Simulation summary

At the DFT (r2SCAN) level, As2Li5NTi (P4/mmm, #123) shows a bulk modulus of 66 GPa.
According to DFT-LDA, NiSe (P4/nmm, #129) has a density of states within about 0.2 eV of the Fermi level of 1.130 states/eV per atom and a mean Fermi velocity of 3.022 10⁵ m/s.
At the DFT (PBEsol) level, Cu3Hf (P6_3/mmc, #194) shows a lowest optical phonon at the zone centre (negative if imaginary) of -42.46 cm⁻¹.
According to DFT (PBE), C2NbTa (P-3m1, #164) (using the TaMoC2 cell parameters) has a lowest optical phonon at the zone centre (negative if imaginary) of -43.62 cm⁻¹.
At the DFT (PBEsol) level, AlAs6Ga5 (Pm, #6) shows a calculated smallest direct gap of 0.600 eV.
According to AM05, Al6Ni3PtRh2 (Pmm2, #25) has a volume of 13 Å³ per atom.
According to WC, Fe3Ta (Fm-3m, #225) has an elastic constant C12 of 192.6 GPa, an elastic constant C44 of 111.4 GPa, a largest spin moment on one atom of 2.523 μB, a Poisson's ratio (Hill average) of 0.334, a longitudinal speed of sound in a polycrystal of 5.477 km/s and a transverse speed of sound in a polycrystal of 2.734 km/s.
At the PET-OMAD-S (machine-learned potential) level, AlGa2N3 (Cm, #8) (-1.5% equibiaxial strain in (100)) shows an energy relative to the unstrained cell of 5.411 meV/atom and a mean in-plane stress, positive in tension of -5.278 GPa.
According to DFT (PBE), GeO2 (I4_1/amd, #141) has a calculated band gap of 1.7 eV. Measurements on GeO2 (rutile, P42/mnm) find an optical gap of 5.35 eV (direct-allowed transition).
At the vdW-DF-cx level, CN2Ta2Ti (P-3m1, #164) shows a calculated band gap of 0.0 eV.
At the RPBE level, Al2PAs (P3m1) shows a calculated smallest direct gap of 2.011 eV.
According to DFT (PBE), Al2LaLuO6 (I-42m, #121) has a hole mass (harmonic mean over directions) of 1.122 m_e.
According to DFT (PBEsol), CrHf3N4 (Pm-3m, #221) has a formation energy of -1.5 eV per atom.
At the DFT (PBEsol) level, Cd3Mg3SeTe5 (P3m1, #156) (+3.6% equibiaxial strain in (10-10)) shows a hole mass (harmonic mean over directions) of 0.252 m_e, an energy relative to the unstrained cell of 14.58 meV/atom and a mean in-plane stress, positive in tension of 2.029 GPa.
According to PW91, Sr2NH (R-3m) (on the lattice of Sr2NF) has a calculated band gap of 1.8 eV.
At the DFT (PBEsol) level, Mn2SeTe (P3m1, #156) (remark: not the ground state) shows a mean Fermi velocity of 1.446 10⁵ m/s, a shear modulus (Hill average) of 7.67 GPa, a Young's modulus (Hill average) of 21.91 GPa, an elastic constant C11 of 61.23 GPa, an elastic constant C12 of 46.61 GPa and an elastic constant C13 of 42.13 GPa.
According to PBE+D3(BJ), Cl2HfP2Sn (Pm, #6) (using the HfSnP2Br2 cell parameters) has a density of states within about 0.2 eV of the Fermi level of 0.327 states/eV per atom.
According to MACE-MPA-0 (machine-learned potential), C2SiW (R3m, #160) has a bulk modulus of 176 GPa.
At the SevenNet-0 (machine-learned potential) level, O5Sr2Te (C2/c, #15) shows a lowest optical phonon at the zone centre (negative if imaginary) of 54.05 cm⁻¹.
According to DFT (PBEsol), Fe (I4/mmm) (-1.6% uniaxial strain along [100]) has a density of states within about 0.4 eV of the Fermi level of 1.268 states/eV per atom and a largest spin moment on one atom of 1.556 μB. Experimentally, unstrained Fe (γ (fcc)) has an ordered moment of 0.7 μB (for Fe, precipitates in fcc copper, 1.5-4.6 K, neutron diffraction).
According to DFT (PBEsol), Al2Ga4N3P3 (Cm, #8) (-4.5% equibiaxial strain in (100)) has a volume of 14 Å³ per atom.
According to DFT (PBE), Cu5Mn6Zn2 (I-42m, #121) has a largest spin moment on one atom of 3.000 μB.
At the DFT (PBE) level, C2SiTi (P-4m2, #115) shows a bulk modulus of 180 GPa.
At the SevenNet-l3i5 (machine-learned potential) level, CSi6Sn (P-42m, #111) (-1.5% biaxial strain in (001), no Poisson relaxation) shows an energy relative to the unstrained cell of 5.625 meV/atom and a mean in-plane stress, positive in tension of -3.240 GPa.
At the PBE0 level, antifluorite Rb2Se shows a calculated band gap of 3.4 eV.
According to DFT-LDA, CoFeNiPt (Pmmm, #47) (-1% equibiaxial strain in (001)) has a calculated band gap of 0.0 eV.
According to SevenNet-l3i5 (machine-learned potential), AlGaInN3 (P3m1, #156) has a shear modulus (Hill average) of 75.43 GPa, a Young's modulus (Hill average) of 194.4 GPa, an elastic constant C11 of 262.0 GPa, an elastic constant C12 of 111.4 GPa, an elastic constant C13 of 83.79 GPa and an elastic constant C33 of 297.9 GPa.
At the mBJ level, Ba2ZrTiO6 (Pmm2) (+1% biaxial strain in the (010) plane) shows a mean electron effective mass of 1.05 electron masses.
According to PBE0@PBE, AlGaS3 (Cc, #9) (+1.5% equibiaxial strain in (001)) has a calculated smallest direct gap of 4.061 eV.
According to B3PW91, GeSi7 (Pm, #6) has a calculated smallest direct gap of 1.546 eV.
According to MEAM (force field), Fe2MnNi (P4mm, #99) has a volume of 12 Å³ per atom.
At the DFT (PBE) level, hexagonal close-packed Lu (uniaxial strain ε = -0.75% along [0001]) shows a lowest optical phonon at the zone centre (negative if imaginary) of 70.25 cm⁻¹.